Computed values

Within transition-state theory on PBE0-D3(BJ), the gas-phase reaction Mo(Me-amd)3 + NH3 → Mo(NH2)(Me-amd)2 + HMe-amd (Me-amd: N,N'-dimethylacetamidinato) (remark: not checked against measurements; the saddle lies below the separated products; a ground state's spin is unsure; the reactants first form a complex; the barrier from the reactants' complex may be much higher) is found to have a log10 k_eff (s⁻¹) per molecule at 100 Pa co-reactant pressure and 200 °C of -1.2, a log10 k_eff (s⁻¹) per molecule at 100 Pa co-reactant pressure and 300 °C of 0.7 and a log10 k_eff (s⁻¹) per molecule at 100 Pa co-reactant pressure and 400 °C of 2.1.

Within transition-state theory on PBE0-D3(BJ), the gas-phase reaction Rh(iPr-amd)(CO)2 + NH3 → Rh(NH2)(CO)2 + HiPr-amd (iPr-amd: N,N'-diisopropylacetamidinato) (remark: not checked against measurements; the saddle lies below the separated products; the barrier from the reactants' complex may be much higher) is found to have a log10 k_eff (s⁻¹) per molecule at 100 Pa co-reactant pressure and 300 °C of -2.7 and a log10 k_eff (s⁻¹) per molecule at 100 Pa co-reactant pressure and 400 °C of -0.8.